First-principles data

With r²SCAN, we obtain for K<sub>2</sub>BaS<sub>12</sub>O<sub>12</sub> in P2/c an electrons per atom (filled shells, K 3p) of 6.0, a band centre from the valence band top (filled shells, K 3p) of -11.96 eV, an electrons per atom (filled shells, Ba 5p) of 6.0, a band centre from the valence band top (filled shells, Ba 5p) of -10.82 eV, an electrons per atom (filled shells, S 3p) of 3.1 and a band centre from the valence band top (filled shells, S 3p) of -3.33 eV. With r²SCAN+rVV10, we obtain for C<sub>9</sub>H<sub>14</sub>O<sub>4</sub>S in P-1 a bulk over shear modulus of 2.35, a longitudinal sound speed of 3.71 km/s, a transverse sound speed of 1.93 km/s, a mean sound speed of 2.16 km/s, a Debye temperature of 315 K and a minimum lattice thermal conductivity of 1.0 W/(m K).